Computed values

[HSEsol] Zn₂P₂Se₆ (zinc phosphorus triselenide) (#148): computed minimum direct energy gap = 2.51 eV, ρ = 4.79 g/cc, energy relative to competing phases = -17 meV/atom
[HSE06] KBS2O8 (P1): computed minimum direct energy gap = 7.96 eV, ρ = 2.46 g/cc, energy relative to competing phases = 51 meV/atom
[HSE06] BeNa₂S₂ (#72): computed minimum direct energy gap = 4.91 eV
[HSE06] LiHS·H₂O (#36): computed minimum direct energy gap = 5.19 eV
[r²SCAN+U] AlNiLi₂O₄ (#2): computed minimum direct energy gap = 0.90 eV
[HSE06] Hg₄O₂BrF (#2): computed minimum direct energy gap = 2.59 eV
[r²SCAN] RhBiTe (#29): computed minimum direct energy gap = 0.21 eV
[r²SCAN+rVV10] Cr2UO6 (P-31m): computed minimum direct energy gap = 0.88 eV
[HSEsol] Cu₂LuBS₄ (#121): computed minimum direct energy gap = 0.75 eV, ρ = 5.83 g/cc, energy relative to competing phases = 91 meV/atom
[HSE06] Co₂BeO₄ (#227): computed minimum direct energy gap = 4.07 eV
[HSE06] CaCdSi2O6 (C2/c): computed minimum direct energy gap = 5.63 eV
[r²SCAN+U] CrLaCaO₄ (#36): computed minimum direct energy gap = 3.23 eV
[r²SCAN+U] VLaLiO₄ (#129): computed minimum direct energy gap = 1.36 eV
[optB86b-vdW] P₂Se₃ (diphosphorus triselenide) (#5): computed minimum direct energy gap = 0.94 eV
[HSE06] CsAg3S2 (P-3m1): computed minimum direct energy gap = 3.29 eV
[r²SCAN] InKRb₂F₆ (#15): computed minimum direct energy gap = 6.18 eV
[r²SCAN+rVV10] SbAs₃TeS₅ (#4): computed minimum direct energy gap = 1.27 eV
[HSE06] In2TeS (R3m): computed minimum direct energy gap = 1.15 eV
[r²SCAN] MnTe (manganese telluride) (#8): computed minimum direct energy gap = 1.45 eV; vs experiment: MnTe (NiAs type, P63/mmc): smallest direct gap 1.3 eV (approximate)
[HSE06] Li2MgO2 (P21/c): computed minimum direct energy gap = 5.80 eV
[HSE06] AcSiO2N (Cmc21): computed minimum direct energy gap = 4.04 eV, ρ = 6.92 g/cc, energy relative to competing phases = 69 meV/atom
[HSE06] Ag₂RbSbTe₄ (#121): computed minimum direct energy gap = 0.28 eV
[HSE06] HgPbBaF₆ (#156): computed minimum direct energy gap = 4.76 eV
[r²SCAN+U+rVV10] Mn2CrBrCl5 (P1): computed minimum direct energy gap = 1.52 eV
[HSEsol] stannite copper zinc silicon sulfide: computed minimum direct energy gap = 2.57 eV, ρ = 4.10 g/cc, energy relative to competing phases = 7 meV/atom; vs experiment: Cu2ZnSiS4 (orthorhombic wurtz-stannite, Pmn21): density 3.94 g/cm³ (observed); Cu2ZnSiS4 (wurtz-stannite, Pmn21): smallest direct gap 3.48 eV (single crystal, E parallel to c, extrapolated to 0 K, piezoreflectance)
[HSE06] PdHgRb₂Cl₆ (#139): computed minimum direct energy gap = 2.16 eV, computed SOC-corrected band gap = 1.87 eV
[HSE06+D3] PtBr₂ (platinum(II) bromide) (#12): computed minimum direct energy gap = 2.61 eV, ρ = 7.40 g/cc, energy relative to competing phases = 27 meV/atom; vs experiment: PtBr2 (phase not stated): density 6.65 g/cm³ (298 K)
[HSE06] NaLi2Cu3O6 (C2/m): computed minimum direct energy gap = 2.85 eV, ρ = 4.42 g/cc
[HSE06] ScAuBa₂O₄ (#123): computed minimum direct energy gap = 3.10 eV
[HSE06] Tc₂SrN₄ (#35): computed minimum direct energy gap = 1.19 eV
[HSE06] Na2LiLuI6 (C2): computed minimum direct energy gap = 4.78 eV
[HSE06] Cs2TlTaS4 (Cmc21): computed minimum direct energy gap = 3.69 eV